Simulation summary

Calculations on a (110)-oriented surface of Zr₂CN (space group No. 123) (7.0-Å-thick slab) with PBE yield an electron work function of 2.9 eV.
Calculations on a thin film exposing the (112̄0) face of TaN (thickness ≈ 7 Å) with LDA yield an electron work function of 4.7 eV.
With PBEsol, we obtain for a (100)-oriented surface of Ir₂Co (space group No. 71) (6.7-Å-thick slab) an electron work function of 4.7 eV.
With HSE06, we obtain for a 2D sheet of TiSnS₂Se₂ (remark: doubtful: this k-mesh is coarse for a metal) an electron work function of 6.0 eV.
With optB88-vdW, we obtain for a (110)-oriented surface of zinc blende InBi (7.1-Å-thick slab) (remark: doubtful) an electron work function of 4.3 eV.
With LDA, we obtain for a (001)-oriented surface of MoCo₂B₄ (space group No. 71) (6.2-Å-thick slab) an electron work function of 5.4 eV.
Calculations on a (100)-oriented surface of K₂NiAs₂ (space group No. 63) (9.6-Å-thick slab) with LDA yield an electron work function of 3.2 eV.
Calculations on a (101̄0)-oriented surface of AlCu (space group No. 166) (5.6-Å-thick slab) with PBEsol yield an electron work function of 4.5 eV.
With PBEsol, we obtain for a (110)-oriented surface of WCoCuAl (space group No. 99) (5.9-Å-thick slab) an electron work function of 4.7 eV.
With PBE, we obtain for a (110)-oriented surface of V₂N (space group No. 141) (4.2-Å-thick slab) an electron work function of 3.7 eV.
Calculations on a 2D sheet of In₂Te₃ (space group No. 166) (3-layer-thick film) with PBEsol+D3 yield an electron work function of 5.1 eV.
With PBE, we obtain for the (11-20) surface of MoP (space group P-6m2) (9.6 Å film) an electron work function of 4.7 eV.
Calculations on the (100) surface of Sb2Te3 (space group Immm) (6.5 Å film) with LDA yield an electron work function of 5.0 eV. As measured, Sb2Te3 (R-3m) has a work function of 4.45 eV (bulk material value).
Calculations on a (001)-oriented surface of MnP-type NiSi (14.0-Å-thick slab) with PBEsol yield an electron work function of 4.6 eV. Measurements on NiSi (Pnma) find a work function of 4.82 eV.
Calculations on a (001)-oriented surface of Co₂GeSi (space group No. 4) (9.0-Å-thick slab) with PBEsol yield an electron work function of 4.6 eV.
With LDA, we obtain for a (110)-oriented surface of TiNbGe₄ (space group No. 22) (6.5-Å-thick slab) an electron work function of 4.6 eV.
With PBE, we obtain for a (110)-oriented surface of NbP (space group No. 109) (4.7-Å-thick slab) an electron work function of 4.8 eV.
Calculations on a 2D sheet of AuBiAsCl (space group No. 160) (4-layer-thick film) with vdW-DF-C09 (remark: doubtful) yield an electron work function of 5.1 eV.
With PBEsol, we obtain for a (010)-oriented surface of HfZr₂TiN₂ (space group No. 38) (7.6-Å-thick slab) an electron work function of 3.4 eV.
With PBEsol, we obtain for a (101̄0)-oriented surface of ZrTiN₂ (space group No. 166) (3.6-Å-thick slab) an electron work function of 3.0 eV.
With PBE, we obtain for a (010)-oriented surface of orthorhombic Co₂Si (3.7-Å-thick slab) an electron work function of 4.8 eV.
Calculations on the (11-20) surface of TaNbN2 (space group P-6m2) (8.9 Å film) with PBE yield an electron work function of 4.3 eV.
With r2SCAN, we obtain for a thin film exposing the (100) face of Ta₆C₅Si (approx. thickness: 10 Å, orientation: {110} (parent cubic basis)) an electron work function of 3.8 eV.
Calculations on a (112̄0)-oriented surface of Sn₂SSe (space group No. 166) (10.5-Å-thick slab) with r2SCAN yield an electron work function of 4.2 eV.